Relaxed structures from a DFT study of N on Si's site at the C core of the 30° Shockley partial in SiC (F-43m)

They can include metastable forms and reference structures, such as a clean host or a free molecule. Learned potentials proposed many of the starting structures, and made any amorphous part.

The defect in the dipole's cell (C288NSi287, charge -1), relaxed in r2SCAN:
576
Lattice="16.4965 -15.1155 0.7512 15.6266 15.1155 -0.6638 0 0 12.3218" pbc="T T T"
C 9.609 7.222 -0.273
Si 20.341 5.354 -0.166
C 20.323 7.232 -0.167
Si 11.405 7.848 -0.188
Si 22.093 7.868 -0.227
C 11.426 9.745 -0.166
C 16.852 2.198 -0.057
Si 13.264 2.817 -0.096
Si 18.616 2.833 -0.081
C 13.221 4.705 -0.143
C 18.573 4.717 -0.123
Si 15.002 5.336 -0.122
C 14.989 7.223 -0.129
Si 16.771 7.854 -0.123
C 16.776 9.738 -0.094
Si 13.223 10.369 -0.103
Si 18.555 10.371 -0.107
Si 11.633 0.289 0.02
C 18.552 12.249 -0.034
C 13.271 12.261 -0.031
Si 15.072 12.898 -0.007
Si 9.895 -2.246 0.149
C 9.929 -0.364 0.091
Si 20.632 -2.187 0.176
C 22.522 -5.336 0.316
Si 8.206 -4.755 0.318
C 8.082 -2.893 0.301
C 24.323 -2.761 0.334
Si 24.317 -4.684 0.387
C 6.454 -5.39 0.468
Si 4.681 -2.226 0.618
Si 26.151 -2.174 0.655
C 4.696 -0.335 0.718
Si 3.026 0.323 0.773
C 31.681 -0.321 0.854
Si 29.929 0.318 0.901
C 3.231 2.213 0.924
C 26.304 -0.286 0.957
Si 5.062 2.803 0.987
Si 26.523 2.899 1.135
C 5.101 4.702 1.059
C 26.545 4.77 1.163
Si 6.907 5.308 1.188
Si 8.71 7.867 1.24
C 7.335 -0.49 1.342
C 8.784 2.144 1.322
C 24.752 2.35 1.256
C 10.525 4.698 1.328
Si 22.995 5.397 1.286
C 22.982 7.263 1.295
Si 10.562 2.803 1.382
Si 21.271 2.85 1.401
C 15.902 4.709 1.427
C 21.236 4.733 1.366
Si 12.313 5.33 1.38
Si 17.677 5.34 1.418
C 12.306 7.223 1.366
C 17.658 7.224 1.412
Si 14.094 7.85 1.408
Si 19.434 7.854 1.386
C 14.107 9.741 1.438
C 19.428 9.732 1.414
C 23.089 -0.308 1.49
Si 19.598 0.321 1.548
C 14.175 2.192 1.468
C 19.515 2.207 1.464
Si 15.947 2.823 1.471
Si 15.894 10.37 1.457
C 15.925 12.26 1.527
Si 17.708 12.897 1.526
C 12.505 -0.328 1.598
C 17.843 -0.317 1.577
Si 8.981 0.264 1.572
Si 14.265 0.304 1.569
Si 24.728 0.531 1.592
C 14.401 -12.902 1.693
Si 16.185 -12.271 1.674
C 16.232 -10.381 1.729
Si 18.019 -9.755 1.742
C 14.446 -5.347 1.737
Si 16.217 -4.719 1.728
C 10.791 -2.848 1.724
C 16.17 -2.834 1.675
Si 12.569 -2.212 1.669
Si 17.939 -2.203 1.676
Si 12.69 -9.733 1.773
C 12.691 -7.855 1.785
C 18.033 -7.865 1.76
Si 14.464 -7.23 1.756
Si 19.822 -7.241 1.797
C 19.813 -5.349 1.776
Si 10.87 -4.722 1.785
Si 21.599 -4.714 1.826
C 21.559 -2.823 1.761
Si 23.335 -2.158 1.784
C 23.417 -7.892 1.917
Si 9.125 -7.217 1.875
C 9.099 -5.33 1.871
Si 7.325 -2.288 1.909
C 25.222 -5.333 1.964
Si 5.571 -4.756 2.027
Si 27.028 -4.728 2.114
C 5.565 -2.888 2.094
C 27.068 -2.834 2.191
Si 5.779 0.274 2.157
Si 28.886 -2.216 2.269
C 2.17 -0.323 2.305
Si 0.432 0.317 2.343
C 29.03 -0.322 2.421
Si 27.297 0.325 2.506
C 5.982 2.154 2.525
C 27.378 2.226 2.644
Si 25.659 5.397 2.722
Si 7.816 2.74 2.786
Si 23.89 2.953 2.825
C 7.813 4.662 2.768
C 23.877 4.804 2.814
Si 9.607 5.316 2.84
C 9.61 7.226 2.808
C 22.163 2.227 2.941
C 13.22 4.706 2.938
Si 20.343 5.353 2.915
C 20.324 7.232 2.913
Si 11.405 7.852 2.893
Si 22.096 7.874 2.856
C 11.422 9.75 2.916
Si 22.223 0.335 3.04
C 11.482 2.182 2.963
C 16.854 2.197 3.021
Si 13.263 2.816 2.988
Si 18.617 2.833 2.999
C 18.574 4.716 2.957
Si 15.002 5.335 2.96
C 14.988 7.223 2.951
Si 16.77 7.852 2.958
C 16.777 9.74 2.987
Si 13.219 10.371 2.981
Si 18.558 10.369 2.973
C 18.587 12.26 3.036
C 15.185 -0.321 3.115
C 20.486 -0.309 3.116
Si 11.579 0.297 3.122
Si 16.939 0.311 3.102
C 13.258 12.263 3.057
Si 15.055 12.898 3.081
C 17.055 -12.902 3.207
Si 18.853 -12.273 3.221
C 13.493 -2.84 3.212
C 18.856 -2.832 3.241
Si 15.259 -2.207 3.196
C 9.792 -0.343 3.204
Si 13.529 -12.264 3.252
C 13.568 -10.376 3.298
C 18.905 -10.382 3.285
Si 20.704 -9.769 3.34
Si 15.347 -9.748 3.277
C 15.356 -7.861 3.293
Si 11.799 -7.228 3.333
Si 17.136 -7.234 3.296
C 11.778 -5.353 3.312
C 17.122 -5.347 3.278
Si 13.544 -4.721 3.272
Si 18.902 -4.72 3.298
Si 9.931 -2.22 3.291
Si 20.629 -2.194 3.26
C 10.027 -7.852 3.389
C 20.724 -7.869 3.353
Si 22.519 -7.243 3.429
C 22.524 -5.332 3.396
Si 8.215 -4.724 3.447
C 24.333 -2.75 3.411
C 6.455 -5.371 3.543
Si 24.32 -4.679 3.466
C 8.174 -2.817 3.468
Si 4.751 -2.24 3.664
Si 26.182 -2.185 3.734
C 4.924 -0.345 3.748
Si 3.136 0.305 3.83
C 31.649 -0.322 3.946
C 26.42 -0.317 4.049
Si 29.904 0.319 3.996
Si 24.774 0.529 3.957
C 3.255 2.201 3.998
Si 5.071 2.809 4.06
C 5.104 4.709 4.136
Si 26.537 2.905 4.218
C 26.551 4.772 4.24
C 24.781 2.344 4.342
Si 6.907 5.315 4.268
Si 8.71 7.871 4.321
C 8.751 2.126 4.416
C 10.519 4.691 4.41
C 21.234 4.732 4.447
Si 22.993 5.396 4.374
C 12.304 7.222 4.446
C 22.984 7.259 4.376
C 14.184 2.195 4.546
C 19.512 2.207 4.544
Si 10.552 2.792 4.469
Si 21.267 2.85 4.484
C 15.905 4.711 4.507
Si 12.311 5.327 4.462
Si 17.679 5.341 4.498
C 17.659 7.224 4.493
Si 14.094 7.85 4.489
Si 19.435 7.853 4.467
C 14.109 9.74 4.518
C 19.43 9.73 4.495
Si 15.897 10.37 4.538
C 23.197 -0.272 4.596
Si 14.282 0.308 4.635
Si 19.587 0.321 4.637
Si 15.952 2.825 4.55
C 15.935 12.26 4.601
Si 17.723 12.897 4.597
C 12.535 -0.328 4.652
C 17.836 -0.317 4.661
C 14.392 -12.9 4.776
Si 16.178 -12.268 4.757
C 16.228 -10.379 4.811
Si 18.016 -9.751 4.824
C 18.033 -7.86 4.842
Si 14.464 -7.229 4.836
C 14.446 -5.346 4.816
Si 16.217 -4.718 4.807
C 10.862 -2.86 4.802
C 16.171 -2.834 4.752
C 21.574 -2.81 4.841
Si 12.609 -2.215 4.75
Si 17.938 -2.203 4.755
Si 8.927 0.255 4.814
Si 12.693 -9.731 4.853
C 12.693 -7.854 4.864
Si 9.139 -7.247 4.948
Si 19.822 -7.237 4.879
C 9.13 -5.388 4.935
C 19.816 -5.343 4.857
Si 10.89 -4.738 4.861
Si 21.605 -4.706 4.907
Si 23.364 -2.14 4.872
C 23.418 -7.887 4.998
C 25.221 -5.331 5.046
Si 5.578 -4.763 5.115
Si 7.337 -2.297 5.102
Si 27.027 -4.728 5.201
C 5.574 -2.898 5.173
C 27.063 -2.834 5.287
C 2.197 -0.322 5.345
Si 28.881 -2.21 5.362
Si 0.448 0.316 5.398
Si 5.718 0.289 5.386
C 29.005 -0.315 5.527
Si 27.25 0.338 5.608
C 5.955 2.178 5.613
C 7.34 -0.487 5.676
C 27.376 2.232 5.731
C 7.809 4.67 5.848
Si 25.658 5.387 5.804
Si 7.8 2.753 5.875
Si 23.895 2.91 5.894
C 23.881 4.779 5.89
Si 9.606 5.319 5.922
C 9.611 7.229 5.889
Si 22.098 7.868 5.937
C 11.501 2.184 6.04
C 22.16 2.228 6.017
C 13.225 4.711 6.018
C 18.574 4.717 6.039
Si 15.005 5.338 6.04
Si 20.343 5.352 5.997
C 14.99 7.225 6.032
C 20.325 7.229 5.993
Si 11.408 7.853 5.974
Si 16.772 7.853 6.039
C 11.428 9.748 5.997
Si 22.257 0.346 6.103
C 16.855 2.199 6.104
Si 13.272 2.823 6.066
Si 18.617 2.833 6.081
C 16.778 9.739 6.067
Si 13.226 10.371 6.062
Si 18.559 10.366 6.053
C 13.276 12.263 6.136
C 18.579 12.25 6.114
C 15.18 -0.318 6.2
C 20.502 -0.303 6.18
Si 11.67 0.295 6.189
Si 16.936 0.313 6.186
Si 15.08 12.898 6.164
C 17.06 -12.903 6.281
Si 13.527 -12.263 6.338
Si 18.858 -12.276 6.296
C 13.518 -2.836 6.297
C 18.857 -2.83 6.32
Si 15.27 -2.204 6.279
Si 20.631 -2.187 6.336
C 9.98 -0.368 6.255
C 13.567 -10.374 6.381
C 18.907 -10.384 6.361
Si 20.705 -9.769 6.419
Si 15.346 -9.747 6.36
C 15.355 -7.86 6.375
C 20.723 -7.87 6.434
Si 11.799 -7.231 6.416
Si 17.136 -7.233 6.378
C 11.785 -5.356 6.397
C 17.122 -5.345 6.359
Si 13.549 -4.719 6.355
Si 18.902 -4.718 6.378
Si 9.997 -2.264 6.364
C 10.029 -7.864 6.474
Si 22.518 -7.244 6.511
C 22.521 -5.334 6.478
Si 8.267 -4.814 6.516
Si 24.317 -4.682 6.549
C 8.285 -2.999 6.471
C 24.323 -2.76 6.496
C 6.47 -5.388 6.62
Si 4.723 -2.233 6.74
Si 26.151 -2.173 6.818
C 4.74 -0.336 6.842
Si 3.054 0.317 6.924
C 31.684 -0.321 7.02
C 26.304 -0.285 7.119
Si 29.93 0.318 7.066
C 3.236 2.211 7.083
Si 5.061 2.814 7.144
C 5.1 4.71 7.223
Si 26.523 2.898 7.298
C 26.545 4.767 7.327
C 7.379 -0.513 7.411
C 24.751 2.349 7.418
Si 6.907 5.312 7.352
Si 22.995 5.396 7.449
Si 8.711 7.869 7.403
C 8.787 2.139 7.475
Si 10.565 2.802 7.542
C 10.527 4.699 7.487
C 21.236 4.732 7.528
Si 12.315 5.332 7.542
C 12.308 7.225 7.528
C 22.987 7.258 7.457
Si 19.441 7.86 7.546
C 14.182 2.197 7.63
C 19.516 2.208 7.626
Si 15.951 2.827 7.632
Si 21.271 2.851 7.563
C 15.906 4.713 7.588
Si 17.68 5.345 7.579
C 17.664 7.228 7.573
Si 14.098 7.853 7.57
C 14.115 9.744 7.601
C 19.443 9.738 7.571
Si 15.907 10.373 7.621
C 17.845 -0.316 7.74
C 23.088 -0.308 7.652
Si 9.01 0.25 7.72
Si 14.281 0.309 7.733
Si 19.599 0.322 7.71
C 15.959 12.262 7.693
Si 17.762 12.895 7.694
Si 16.186 -12.272 7.838
C 16.175 -2.832 7.838
Si 12.624 -2.214 7.836
Si 17.941 -2.202 7.838
C 12.536 -0.326 7.762
Si 24.727 0.531 7.754
C 14.401 -12.901 7.856
C 16.231 -10.381 7.892
Si 18.019 -9.755 7.905
Si 12.689 -9.733 7.936
C 12.691 -7.855 7.948
C 18.032 -7.864 7.923
Si 14.463 -7.228 7.918
C 14.447 -5.345 7.9
C 19.812 -5.348 7.939
Si 10.89 -4.734 7.95
Si 16.218 -4.717 7.89
C 10.902 -2.858 7.89
C 21.557 -2.823 7.922
Si 23.334 -2.158 7.946
Si 9.144 -7.248 8.041
Si 19.821 -7.241 7.961
C 9.142 -5.408 8.04
Si 21.598 -4.713 7.988
Si 7.417 -2.33 7.999
C 23.418 -7.889 8.08
C 25.223 -5.332 8.126
Si 5.597 -4.748 8.184
C 5.62 -2.884 8.212
Si 27.029 -4.727 8.276
Si 5.823 0.259 8.289
C 27.069 -2.833 8.353
Si 28.888 -2.216 8.432
C 2.198 -0.325 8.46
Si 0.449 0.313 8.501
C 29.03 -0.321 8.583
Si 27.297 0.326 8.668
C 5.991 2.146 8.669
C 27.378 2.227 8.807
Si 7.816 2.724 8.943
C 7.815 4.653 8.928
Si 25.661 5.394 8.891
Si 23.89 2.953 8.987
C 23.877 4.804 8.977
Si 9.607 5.31 9.001
C 9.61 7.223 8.969
Si 22.104 7.891 9.016
C 11.481 2.176 9.122
C 22.163 2.227 9.103
Si 13.261 2.815 9.149
C 13.221 4.706 9.098
C 18.577 4.721 9.118
Si 15.004 5.338 9.121
Si 20.346 5.361 9.077
C 14.994 7.227 9.113
C 20.331 7.242 9.074
Si 11.406 7.851 9.054
Si 16.779 7.86 9.119
C 11.424 9.75 9.077
C 16.796 9.749 9.149
Si 13.222 10.372 9.141
Si 18.588 10.383 9.134
Si 22.223 0.335 9.202
C 16.857 2.201 9.184
Si 18.619 2.836 9.161
C 13.266 12.264 9.215
C 18.673 12.27 9.216
Si 15.068 12.898 9.239
C 9.811 -0.365 9.338
C 15.191 -0.319 9.282
C 20.486 -0.308 9.278
Si 11.581 0.287 9.275
Si 16.943 0.313 9.266
C 17.061 -12.905 9.368
Si 13.529 -12.263 9.414
Si 18.86 -12.279 9.382
C 18.907 -10.386 9.448
Si 15.346 -9.747 9.44
C 17.121 -5.346 9.441
Si 13.547 -4.719 9.441
C 8.282 -2.888 9.448
C 13.515 -2.838 9.389
C 18.854 -2.832 9.405
Si 9.933 -2.254 9.413
Si 15.269 -2.205 9.366
Si 20.628 -2.193 9.423
C 13.567 -10.374 9.461
Si 20.706 -9.773 9.505
C 15.355 -7.86 9.456
C 20.724 -7.872 9.517
Si 11.799 -7.228 9.501
Si 17.135 -7.234 9.458
C 11.785 -5.354 9.486
Si 18.901 -4.72 9.46
C 10.032 -7.862 9.565
Si 22.519 -7.244 9.592
C 22.523 -5.332 9.558
Si 8.24 -4.681 9.579
Si 24.32 -4.679 9.628
C 24.332 -2.75 9.572
C 6.473 -5.356 9.705
Si 4.89 -2.229 9.834
Si 26.181 -2.185 9.895
C 4.964 -0.343 9.9
Si 3.159 0.295 9.987
C 31.656 -0.322 10.102
Si 24.774 0.53 10.119
C 26.419 -0.317 10.21
Si 29.909 0.318 10.154
C 3.266 2.192 10.159
Si 5.085 2.783 10.22
C 5.11 4.69 10.301
Si 26.537 2.907 10.383
C 26.55 4.774 10.41
Si 6.91 5.305 10.429
C 24.781 2.344 10.504
Si 22.994 5.401 10.534
C 22.983 7.265 10.538
Si 8.71 7.867 10.481
C 8.724 2.067 10.578
Si 10.533 2.759 10.629
Si 21.267 2.852 10.645
C 10.509 4.672 10.569
C 21.235 4.735 10.608
Si 12.305 5.318 10.621
C 12.302 7.216 10.607
Si 14.094 7.848 10.649
Si 19.451 7.876 10.627
C 14.181 2.195 10.707
C 19.512 2.208 10.706
Si 15.951 2.827 10.711
C 15.908 4.715 10.668
Si 17.684 5.349 10.659
C 17.671 7.238 10.654
C 14.111 9.74 10.677
C 19.463 9.772 10.66
Si 15.902 10.371 10.695
C 12.524 -0.329 10.816
C 17.836 -0.317 10.825
C 23.197 -0.272 10.757
Si 14.274 0.306 10.797
Si 19.587 0.322 10.799
C 15.946 12.261 10.756
Si 17.742 12.897 10.752
C 14.394 -12.901 10.936
Si 16.181 -12.27 10.917
C 16.171 -2.833 10.923
Si 12.593 -2.215 10.913
Si 17.937 -2.202 10.921
Si 8.871 0.136 10.935
C 16.229 -10.38 10.971
Si 18.017 -9.752 10.984
Si 12.693 -9.729 11.018
C 12.692 -7.852 11.032
C 18.033 -7.861 11.003
Si 14.464 -7.227 11
Si 19.822 -7.238 11.041
C 14.446 -5.345 10.984
C 19.816 -5.344 11.019
Si 10.877 -4.724 11.025
Si 16.217 -4.718 10.972
C 10.848 -2.853 10.965
C 21.574 -2.81 11.002
Si 23.364 -2.14 11.033
Si 9.132 -7.225 11.111
C 9.116 -5.364 11.104
Si 21.605 -4.706 11.068
C 23.418 -7.894 11.158
C 25.221 -5.333 11.206
Si 5.631 -4.712 11.279
Si 27.026 -4.729 11.361
C 27.063 -2.835 11.446
C 5.717 -2.8 11.454
Si 28.881 -2.21 11.518
C 2.202 -0.322 11.501
Si 5.691 0.238 11.577
Si 0.451 0.314 11.554
C 29.006 -0.315 11.685
N 7.067 -2.178 11.787
Si 27.251 0.338 11.767
C 5.972 2.128 11.785
C 27.377 2.231 11.892
C 7.202 -0.735 11.974
Si 7.803 2.731 12.036
C 7.808 4.655 12.008
Si 25.655 5.399 11.969
Si 23.895 2.913 12.055
C 23.88 4.784 12.051
Si 9.604 5.309 12.081
C 11.489 2.176 12.202
C 22.16 2.229 12.177
C 20.503 -0.303 12.341
Si 16.931 0.311 12.347
Si 22.257 0.346 12.264
C 17.063 -12.904 12.44
Si 15.255 -2.206 12.446
C 15.17 -0.32 12.363
Si 13.528 -12.264 12.497
Si 18.862 -12.278 12.454
C 13.568 -10.375 12.542
C 18.908 -10.386 12.52
Si 15.347 -9.748 12.52
C 15.357 -7.861 12.536
Si 17.137 -7.234 12.538
C 17.123 -5.347 12.521
Si 13.54 -4.718 12.52
Si 18.903 -4.719 12.54
C 13.492 -2.836 12.468
C 18.858 -2.83 12.483
Si 20.707 -9.776 12.578
C 20.724 -7.874 12.593
C 10.021 -7.842 12.642
Si 11.795 -7.223 12.58
C 11.773 -5.347 12.565
Si 22.518 -7.247 12.67
